Computed values

At the r2SCAN+rVV10 level, a surface Ir atom (bonded to 9 Ir, and to Hf of the adsorbate; level with the adsorbate-free surface's top heavy atom; one of 2 alike) beside intact adsorbed Hf(NMe2)4 on bare Ir(111) surface (coverage 0.98 per nm²) shows a shortest Ir–Ir bond of 2.67 Å, a max. Ir-Ir bond distance of 2.79 Å and a length of the Ir-Hf bond to the adsorbed species of 2.85 Å.